Calculated properties

## (101) face of alpha-cristobalite SiO2 carrying 4.9 hydroxyls per square nanometre as single silanols, surface O atom (bonded to H and Si, and to Hf of the adsorbate; 0.2 Å above the adsorbate-free surface's top heavy atom) beside intact adsorbed HfCl4, adsorbed at an areal density of 0.61/nm²
r²SCAN on r²SCAN+rVV10 geometries results
ground-state partial charge on O from Bader analysis: -1.46 e
final-state partial charge on O from Bader analysis, including the charge of the core hole: -1.00 e

## hydroxylated monoclinic HfO2(-111), with 2.3 terminal OH and 2.3 bridging OH per nm², surface O atom (bonded to 2 H and Hf; donating an H bond to F; 0.2 Å above the adsorbate-free surface's top heavy atom) beside intact adsorbed hexafluorobutadiene, coverage 0.76 per nm²
r²SCAN on r²SCAN+rVV10 geometries results
remark: a bond of the surface opens
ground-state partial charge on O from Bader analysis: -1.31 e
final-state partial charge on O from Bader analysis, including the charge of the core hole: -1.05 e